Calculated properties

formula	system	functional	remark	result
an O vacancy near the interface of amorphous Al2O3 on amorphous SiO2	3.2 Å into the amorphous Al2O3 from interface 2, at a site bonded to 3 Al	HISS	one site in one model; a metastable level in HSE06; not converged with the cell's size; the same calculation in HSE06 missed its lab check	E(+1/0) − EV, with EV of amorphous Al2O3 3.79 eV
O vacancy near the amorphous-Al2O3/bixbyite-In2O3(001) interface	d = 5.1 Å from interface 2 into a-Al2O3, local coordination 3 × Al	DFT-HSE06	one site in one model; one charge is only metastable; a nearby site is lower; a lower state of another sort isn't counted; the defect moves or rebonds away from this site; a lower structure may be missing; this method missed its lab check	E(+2/0) − EV, with EV of amorphous Al2O3 3.87 eV; energy from the +2/0 transition level up to the amorphous Al2O3 CBM 1.56 eV
interstitial hydrogen near the interface between Al2O3 and Ge(001)	interface 2, Al2O3 against the lower (001) face of Ge, 7.0 Å into the Ge, bonded to 2 Ge when charged +1, to 1 Ge when charged -1	DFT-HSE06	one site in one model; a metastable level; this method missed its lab check	E(0/-1) − EV, with EV of amorphous Al2O3 2.34 eV; energy from the 0/-1 transition level up to the amorphous Al2O3 CBM 3.10 eV
vacant As site near the boundary between Al2O3 and In0.5Ga0.5As(110)	9.1 Å into the In0.5Ga0.5As from interface 2, the lower (110) face of In0.5Ga0.5As against Al2O3, site bonded to 2 Ga + 2 In	DFT-HSE06	one site in one model; one charge is only metastable; this method missed its lab check	E(+2/+1) − EV, with EV of amorphous Al2O3 2.83 eV; energy from the +2/+1 transition level up to the amorphous Al2O3 CBM 2.61 eV; Et − Ev (+1/0), In0.5Ga0.5As 0.81 eV; distance below the In0.5Ga0.5As CBM of the Fermi level at which charge states +1 and 0 have equal formation energy -0.29 eV; E(+1/0) − EV, with EV of amorphous Al2O3 4.18 eV; energy from the +1/0 transition level up to the amorphous Al2O3 CBM 1.26 eV